Relaxed structures from a DFT study of Cd on Zn's site at the Te core of the 30° Shockley partial in ZnTe (F-43m)

They can include metastable forms and reference structures, such as a clean host or a free molecule. Learned potentials proposed many of the starting structures, and made any amorphous part.

The defect in the dipole's cell (CdTe288Zn287, charge -2), relaxed in r2SCAN:
576
Lattice="23.1802 -21.2111 1.0321 21.8721 21.2111 -1.1864 0 0 17.2967" pbc="T T T"
Te 11.87 10.145 -0.561
Zn 29.393 11.076 -0.527
Te 29.391 13.699 -0.488
Te 16.934 6.589 -0.391
Te 24.459 6.618 -0.357
Zn 19.431 7.473 -0.354
Zn 26.942 7.514 -0.424
Te 19.416 10.127 -0.378
Te 26.912 10.155 -0.434
Zn 14.386 11.001 -0.447
Zn 21.914 11.017 -0.376
Te 14.417 13.663 -0.431
Zn 16.927 14.54 -0.355
Zn 24.422 14.564 -0.38
Zn 24.538 3.973 -0.282
Te 21.924 13.665 -0.345
Te 24.458 17.208 -0.301
Zn 19.502 18.091 -0.25
Zn 22.229 0.436 -0.083
Zn 14.757 0.3 0.034
Zn 19.9 -3.1 0.104
Zn 27.443 -3.088 0.125
Te 17.426 -3.989 0.17
Te 32.583 -3.875 0.247
Te 15.006 -7.522 0.357
Zn 32.567 -6.551 0.359
Zn 12.474 -3.081 0.354
Zn 10.02 -6.633 0.595
Te 10.004 -4.028 0.648
Zn 35.119 -3.052 0.698
Te 40.17 -4.019 0.762
Zn 5.088 -3.092 0.819
Te 42.837 -0.463 0.916
Te 5.174 -0.444 0.943
Zn 40.374 0.445 0.976
Zn 2.729 0.459 1.044
Te 35.27 -0.405 1.087
Te 40.545 3.092 1.199
Zn 5.491 3.98 1.294
Zn 35.643 4.068 1.386
Te 35.668 6.693 1.425
Zn 8.104 7.478 1.479
Te 10.69 2.979 1.557
Te 33.16 3.251 1.614
Zn 30.667 7.575 1.585
Te 30.652 10.201 1.611
Te 13.151 6.578 1.668
Te 28.202 6.637 1.73
Te 15.649 10.122 1.726
Zn 25.663 11.038 1.736
Zn 28.158 14.584 1.692
Zn 13.175 3.904 1.76
Zn 28.264 3.994 1.81
Te 20.708 6.607 1.818
Zn 15.654 7.458 1.757
Zn 23.198 7.495 1.804
Te 23.17 10.141 1.784
Zn 18.153 11.004 1.78
Te 18.174 13.658 1.809
Te 25.664 13.679 1.77
Zn 20.677 14.549 1.823
Te 18.318 3.068 1.899
Te 25.798 3.087 1.887
Zn 20.796 3.957 1.905
Te 20.727 17.198 1.905
Zn 23.232 18.105 1.876
Te 30.897 -0.443 2.024
Zn 11.172 0.303 1.982
Zn 25.982 0.444 2.039
Te 23.509 -0.452 2.084
Zn 18.512 0.424 2.1
Te 16.07 -0.493 2.194
Te 26.136 -18.102 2.297
Zn 21.17 -17.216 2.325
Te 21.177 -3.98 2.273
Te 28.729 -3.968 2.32
Zn 16.175 -3.126 2.347
Zn 23.662 -3.097 2.253
Te 21.248 -14.569 2.399
Te 28.75 -14.57 2.406
Zn 23.752 -13.682 2.378
Te 23.775 -11.03 2.398
Zn 26.28 -10.152 2.413
Zn 18.777 -10.147 2.437
Te 18.752 -7.508 2.412
Te 26.27 -7.498 2.375
Zn 21.24 -6.624 2.361
Zn 28.776 -6.623 2.423
Zn 31.236 -3.074 2.356
Zn 33.202 0.731 2.365
Zn 16.29 -13.662 2.492
Te 31.3 -11.057 2.502
Te 16.286 -11.028 2.52
Te 33.821 -7.482 2.549
Zn 13.756 -6.651 2.535
Te 13.717 -4.033 2.485
Zn 33.802 -10.156 2.612
Zn 11.283 -10.154 2.683
Te 11.269 -7.532 2.728
Zn 36.345 -6.652 2.756
Te 36.405 -3.996 2.836
Zn 8.809 -3.099 2.851
Zn 38.935 -3.128 2.934
Te 6.307 -3.997 2.954
Te 8.862 -0.473 3.086
Te 39.15 -0.477 3.131
Zn 6.44 0.483 3.091
Zn 44.063 0.45 3.102
Te 1.474 -0.45 3.191
Zn 36.695 0.414 3.202
Te 6.774 3.114 3.446
Zn 39.322 3.993 3.378
Te 36.846 3.079 3.494
Zn 9.366 3.927 3.632
Zn 34.423 7.573 3.604
Te 9.352 6.598 3.665
Zn 31.93 4.172 3.77
Te 31.911 6.772 3.754
Zn 11.872 7.453 3.811
Te 11.878 10.134 3.758
Zn 29.402 11.062 3.795
Te 29.394 13.691 3.837
Te 16.936 6.595 3.937
Zn 26.948 7.518 3.898
Te 19.415 10.128 3.945
Te 26.915 10.157 3.889
Zn 14.387 11.005 3.88
Zn 21.913 11.018 3.948
Te 14.412 13.668 3.897
Zn 24.423 14.565 3.943
Te 14.516 3.048 3.961
Te 29.521 3.104 3.96
Zn 17.005 3.94 4.028
Zn 24.543 3.971 4.044
Te 24.465 6.617 3.965
Zn 19.433 7.476 3.972
Te 21.924 13.666 3.977
Zn 16.924 14.539 3.975
Te 24.461 17.209 4.018
Te 22.069 3.078 4.079
Zn 19.495 18.091 4.08
Te 27.196 -0.452 4.241
Zn 22.254 0.434 4.237
Zn 29.649 0.442 4.186
Te 12.356 -0.498 4.313
Te 19.789 -0.459 4.27
Zn 14.79 0.419 4.328
Te 24.936 -3.978 4.433
Zn 19.914 -3.101 4.43
Te 22.392 -18.11 4.481
Zn 24.906 -17.213 4.467
Te 24.994 -14.56 4.537
Te 22.501 -7.505 4.528
Zn 24.997 -6.625 4.526
Te 17.445 -4.001 4.506
Zn 27.433 -3.093 4.454
Te 17.514 -14.573 4.638
Zn 20.008 -13.684 4.569
Zn 27.514 -13.686 4.57
Te 20.023 -11.038 4.593
Te 27.539 -11.025 4.583
Zn 22.519 -10.152 4.559
Te 30.064 -7.487 4.602
Zn 17.497 -6.635 4.582
Te 32.597 -3.887 4.572
Zn 12.458 -3.108 4.638
Zn 15.037 -10.151 4.696
Zn 30.057 -10.16 4.657
Te 15.015 -7.525 4.687
Zn 32.569 -6.564 4.685
Te 12.541 -11.012 4.831
Zn 10.024 -6.648 4.912
Te 10.004 -4.033 4.984
Zn 35.149 -3.105 4.997
Zn 33.149 0.73 5.039
Te 40.162 -4.018 5.099
Zn 5.091 -3.088 5.133
Te 5.188 -0.44 5.243
Te 42.817 -0.463 5.257
Zn 40.346 0.443 5.333
Te 35.446 -0.47 5.374
Zn 10.046 0.306 5.408
Zn 2.741 0.462 5.353
Te 40.536 3.092 5.53
Zn 5.528 3.974 5.619
Zn 35.657 4.058 5.664
Te 35.671 6.685 5.739
Te 10.583 2.972 5.803
Zn 8.114 7.46 5.837
Te 33.177 3.23 5.873
Zn 30.665 7.584 5.946
Te 13.125 6.528 5.995
Te 15.641 10.102 6.048
Te 30.653 10.208 5.951
Zn 28.148 14.578 6.013
Zn 13.133 3.824 6.059
Zn 28.264 4 6.103
Te 20.709 6.605 6.141
Te 28.2 6.643 6.056
Zn 15.628 7.432 6.083
Zn 23.199 7.492 6.126
Te 23.168 10.138 6.106
Zn 18.146 10.991 6.105
Zn 25.66 11.032 6.06
Te 18.174 13.647 6.131
Te 25.656 13.672 6.094
Zn 20.677 14.544 6.146
Te 18.304 3.069 6.208
Te 25.801 3.087 6.213
Zn 20.786 3.956 6.223
Te 20.734 17.194 6.226
Zn 23.239 18.104 6.197
Te 31.062 -0.383 6.306
Te 23.498 -0.456 6.423
Zn 18.512 0.424 6.41
Zn 25.963 0.445 6.393
Te 16.062 -0.47 6.488
Te 26.16 -18.1 6.614
Te 21.179 -3.983 6.602
Te 28.747 -3.946 6.638
Zn 16.159 -3.111 6.65
Zn 23.663 -3.099 6.581
Zn 21.161 -17.216 6.652
Te 21.245 -14.568 6.723
Te 28.758 -14.575 6.735
Zn 23.749 -13.678 6.701
Te 23.775 -11.026 6.721
Zn 26.28 -10.143 6.736
Te 18.755 -7.514 6.741
Te 26.276 -7.488 6.697
Zn 21.241 -6.627 6.688
Zn 28.783 -6.605 6.742
Zn 31.249 -3.021 6.658
Zn 16.291 -13.665 6.814
Te 31.303 -11.069 6.836
Te 16.287 -11.032 6.847
Zn 18.779 -10.152 6.764
Te 13.703 -4.013 6.803
Zn 33.805 -10.166 6.932
Te 33.82 -7.49 6.875
Zn 13.755 -6.631 6.851
Zn 11.283 -10.145 7.012
Te 11.27 -7.523 7.056
Zn 36.339 -6.647 7.088
Te 36.385 -3.987 7.185
Zn 8.768 -3.062 7.154
Te 6.287 -4.008 7.275
Zn 38.913 -3.116 7.265
Zn 6.477 0.395 7.412
Zn 44.086 0.45 7.416
Te 1.494 -0.451 7.505
Te 8.872 -0.507 7.544
Te 39.068 -0.458 7.48
Zn 36.599 0.498 7.609
Zn 39.317 3.998 7.708
Te 6.756 3.061 7.782
Te 36.819 3.131 7.831
Zn 34.423 7.553 7.923
Zn 9.348 3.795 7.979
Te 9.359 6.518 8.007
Zn 31.936 4.045 8.076
Te 31.931 6.685 8.072
Zn 11.859 7.44 8.129
Te 11.874 10.123 8.077
Zn 29.393 11.077 8.121
Zn 26.943 7.514 8.224
Te 26.913 10.155 8.214
Zn 14.384 10.994 8.199
Te 14.416 13.657 8.216
Te 29.391 13.7 8.16
Te 14.497 3.01 8.251
Te 29.498 3.12 8.28
Zn 16.975 3.926 8.335
Te 16.931 6.586 8.258
Te 24.46 6.618 8.291
Zn 19.429 7.47 8.295
Te 19.413 10.124 8.27
Zn 21.912 11.015 8.272
Te 21.922 13.664 8.303
Zn 16.926 14.536 8.292
Zn 24.421 14.564 8.268
Te 24.458 17.208 8.346
Zn 29.739 0.496 8.434
Te 22.069 3.078 8.394
Zn 24.543 3.974 8.365
Zn 19.501 18.09 8.397
Te 12.339 -0.547 8.513
Te 27.267 -0.442 8.548
Te 19.77 -0.459 8.593
Zn 14.739 0.34 8.649
Zn 22.233 0.434 8.565
Te 22.399 -18.11 8.798
Zn 24.911 -17.212 8.776
Te 17.432 -3.997 8.815
Te 24.946 -3.972 8.758
Zn 19.904 -3.102 8.752
Zn 27.444 -3.088 8.774
Te 24.993 -14.559 8.857
Zn 20.009 -13.683 8.896
Zn 27.508 -13.679 8.887
Te 20.026 -11.037 8.92
Te 27.538 -11.02 8.903
Zn 22.522 -10.15 8.885
Te 22.506 -7.502 8.854
Te 30.061 -7.475 8.923
Zn 17.489 -6.633 8.902
Zn 25.004 -6.621 8.851
Te 32.583 -3.873 8.893
Te 17.513 -14.569 8.964
Zn 15.031 -10.152 9.018
Zn 30.052 -10.143 8.972
Te 15.006 -7.522 9.007
Zn 32.566 -6.549 9.003
Zn 12.476 -3.077 9.006
Te 12.537 -11.028 9.152
Zn 10.019 -6.63 9.24
Te 10.003 -4.024 9.291
Zn 35.119 -3.051 9.346
Te 40.169 -4.022 9.409
Zn 5.088 -3.09 9.463
Te 42.837 -0.464 9.564
Te 5.175 -0.441 9.581
Zn 40.374 0.445 9.624
Te 35.27 -0.405 9.736
Zn 2.729 0.459 9.686
Te 40.546 3.092 9.847
Zn 5.492 3.982 9.916
Zn 35.644 4.068 10.036
Te 35.668 6.693 10.074
Zn 8.101 7.484 10.123
Te 10.682 2.979 10.209
Zn 30.667 7.575 10.234
Te 33.16 3.251 10.263
Zn 13.168 3.906 10.34
Te 13.15 6.581 10.316
Te 30.652 10.201 10.259
Zn 28.155 14.581 10.339
Te 28.202 6.637 10.378
Zn 15.654 7.458 10.406
Te 15.65 10.122 10.374
Te 23.169 10.14 10.431
Zn 18.153 11.003 10.429
Zn 25.662 11.036 10.383
Te 25.661 13.677 10.418
Te 18.312 3.068 10.512
Te 25.798 3.087 10.536
Zn 20.79 3.955 10.537
Zn 28.265 3.994 10.459
Te 20.707 6.605 10.465
Zn 23.197 7.494 10.452
Te 18.174 13.658 10.457
Zn 20.677 14.549 10.471
Zn 23.233 18.106 10.523
Zn 11.177 0.306 10.642
Te 20.728 17.199 10.552
Te 23.509 -0.452 10.733
Te 30.898 -0.443 10.673
Zn 18.504 0.424 10.742
Zn 25.982 0.444 10.688
Te 16.062 -0.495 10.806
Te 26.138 -18.101 10.935
Te 21.177 -3.98 10.923
Zn 23.663 -3.096 10.903
Zn 21.17 -17.216 10.972
Te 21.248 -14.569 11.047
Te 28.749 -14.568 11.049
Zn 23.752 -13.682 11.026
Te 23.775 -11.03 11.047
Te 26.27 -7.498 11.024
Zn 21.241 -6.624 11.011
Te 28.729 -3.968 10.969
Zn 16.174 -3.126 10.981
Zn 31.236 -3.074 11.004
Zn 33.203 0.731 11.017
Zn 16.291 -13.662 11.141
Te 31.299 -11.052 11.145
Zn 26.28 -10.151 11.062
Zn 18.778 -10.148 11.087
Te 18.753 -7.509 11.062
Zn 28.776 -6.623 11.072
Te 13.716 -4.029 11.136
Te 16.287 -11.028 11.169
Zn 33.803 -10.155 11.243
Te 33.821 -7.481 11.19
Zn 13.754 -6.648 11.184
Zn 11.282 -10.152 11.331
Te 11.267 -7.53 11.374
Zn 36.345 -6.652 11.401
Te 36.405 -3.995 11.483
Zn 8.804 -3.111 11.496
Te 6.301 -4 11.6
Zn 38.935 -3.128 11.581
Te 8.85 -0.484 11.71
Zn 6.43 0.481 11.736
Zn 44.066 0.45 11.748
Te 39.151 -0.477 11.779
Te 1.477 -0.449 11.837
Zn 36.695 0.414 11.85
Zn 39.324 3.993 12.027
Te 6.741 3.114 12.079
Te 36.847 3.08 12.143
Zn 9.314 3.94 12.248
Te 9.348 6.607 12.308
Zn 34.423 7.574 12.252
Zn 31.929 4.172 12.419
Te 31.91 6.773 12.402
Zn 11.863 7.486 12.441
Te 11.874 10.16 12.396
Zn 29.401 11.062 12.443
Te 14.571 3.013 12.486
Zn 26.947 7.517 12.546
Te 26.915 10.156 12.537
Zn 14.389 11.013 12.526
Te 14.414 13.675 12.544
Te 29.393 13.69 12.484
Te 29.52 3.104 12.61
Te 16.937 6.597 12.585
Te 24.463 6.616 12.613
Zn 19.434 7.477 12.62
Te 19.417 10.13 12.593
Zn 21.914 11.018 12.596
Te 21.924 13.666 12.625
Zn 16.926 14.543 12.622
Zn 24.423 14.565 12.591
Te 22.06 3.079 12.719
Zn 17.028 3.941 12.653
Zn 24.536 3.97 12.69
Te 24.46 17.209 12.666
Zn 19.497 18.093 12.728
Zn 29.648 0.441 12.835
Te 19.781 -0.456 12.914
Te 27.195 -0.452 12.89
Zn 22.247 0.436 12.883
Te 12.343 -0.483 12.976
Zn 14.796 0.399 12.951
Te 22.395 -18.11 13.127
Zn 24.911 -17.214 13.109
Te 17.44 -3.996 13.148
Te 24.936 -3.978 13.083
Zn 19.91 -3.099 13.077
Zn 27.433 -3.093 13.104
Te 24.995 -14.561 13.184
Zn 20.008 -13.684 13.218
Zn 27.515 -13.688 13.217
Te 20.023 -11.037 13.243
Te 27.541 -11.027 13.231
Zn 22.52 -10.152 13.209
Te 22.501 -7.504 13.178
Zn 17.495 -6.63 13.229
Zn 24.998 -6.625 13.176
Te 32.598 -3.888 13.219
Te 17.514 -14.573 13.286
Zn 15.037 -10.151 13.344
Zn 30.059 -10.159 13.304
Te 15.014 -7.524 13.335
Te 30.065 -7.487 13.25
Zn 32.571 -6.565 13.33
Zn 12.453 -3.096 13.285
Te 12.54 -11.011 13.479
Zn 10.023 -6.647 13.56
Te 10.002 -4.033 13.632
Zn 35.15 -3.104 13.644
Te 40.164 -4.015 13.747
Zn 33.148 0.73 13.687
Zn 5.09 -3.09 13.781
Te 42.819 -0.461 13.905
Te 5.189 -0.442 13.894
Te 35.446 -0.469 14.022
Zn 9.982 0.27 14.038
Zn 40.348 0.443 13.98
Zn 2.742 0.461 14.002
Te 40.539 3.092 14.179
Zn 5.519 3.974 14.27
Zn 35.657 4.058 14.312
Te 10.42 2.928 14.43
Te 35.671 6.686 14.387
Te 33.177 3.23 14.522
Zn 8.114 7.461 14.485
Te 13.125 6.644 14.637
Zn 30.664 7.583 14.594
Te 30.652 10.208 14.599
Cd 13.105 3.78 14.744
Te 28.199 6.642 14.705
Zn 15.647 7.464 14.73
Te 15.653 10.127 14.697
Zn 25.66 11.03 14.708
Te 25.654 13.669 14.742
Zn 28.145 14.572 14.662
Zn 28.259 4 14.75
Te 20.708 6.605 14.789
Zn 23.199 7.491 14.774
Te 23.167 10.137 14.755
Zn 18.157 11.005 14.753
Te 18.179 13.658 14.78
Zn 20.682 14.549 14.795
Zn 23.242 18.106 14.846
Te 18.302 3.071 14.854
Te 25.794 3.088 14.861
Zn 20.784 3.955 14.87
Te 20.736 17.198 14.875
Te 31.062 -0.384 14.954
Zn 25.959 0.445 15.041
Te 16.056 -0.468 15.132
Te 23.493 -0.453 15.07
Zn 18.506 0.425 15.056
Zn 23.66 -3.098 15.23
Te 26.153 -18.101 15.262
Zn 21.165 -17.216 15.3
Zn 23.751 -13.68 15.349
Te 26.277 -7.49 15.346
Zn 21.239 -6.624 15.336
Te 21.175 -3.981 15.25
Te 28.748 -3.947 15.286
Zn 16.157 -3.108 15.295
Zn 31.25 -3.023 15.306
Te 21.246 -14.568 15.372
Te 28.758 -14.576 15.384
Te 23.777 -11.027 15.37
Zn 18.778 -10.149 15.412
Zn 26.282 -10.145 15.385
Te 18.752 -7.51 15.39
Zn 28.784 -6.606 15.391
Te 13.701 -4.012 15.447
Zn 16.291 -13.664 15.462
Te 31.304 -11.068 15.485
Te 16.287 -11.031 15.494
Te 33.82 -7.484 15.524
Zn 13.753 -6.63 15.497
Zn 33.803 -10.16 15.58
Zn 11.282 -10.144 15.66
Te 11.268 -7.522 15.704
Zn 36.34 -6.644 15.737
Te 36.386 -3.984 15.833
Zn 8.759 -3.08 15.808
Te 6.279 -4.015 15.925
Zn 38.914 -3.114 15.913
Te 39.069 -0.456 16.127
Zn 6.474 0.387 16.07
Zn 44.088 0.451 16.065
Te 8.863 -0.528 16.204
Te 1.497 -0.45 16.156
Zn 36.6 0.498 16.257
Te 6.723 3.056 16.445
Zn 39.318 3.998 16.355
Te 36.82 3.131 16.479
Zn 9.303 3.795 16.646
Zn 34.422 7.553 16.571
Zn 31.934 4.045 16.724
Te 9.36 6.516 16.656
Te 31.93 6.685 16.72
Zn 11.852 7.469 16.79
Te 29.497 3.12 16.927
Te 14.578 2.964 17.041
Te 22.061 3.08 17.047
Zn 17.023 3.931 17.01
Zn 29.738 0.495 17.082
Te 12.345 -0.55 17.157
Te 19.765 -0.457 17.241
Te 27.265 -0.442 17.194
Te 22.4 -18.11 17.448
Zn 24.914 -17.214 17.429
Te 24.945 -3.972 17.405
Te 24.994 -14.56 17.507
Zn 20.009 -13.682 17.543
Zn 27.51 -13.683 17.538
Zn 22.522 -10.15 17.532
Te 22.506 -7.502 17.5
Zn 25.003 -6.621 17.498
Te 17.513 -14.569 17.612
Te 20.026 -11.036 17.567
Te 27.54 -11.022 17.553
Zn 30.054 -10.145 17.624
Te 30.062 -7.477 17.573
Zn 17.487 -6.626 17.551
Zn 15.031 -10.152 17.666
Te 12.537 -11.028 17.8
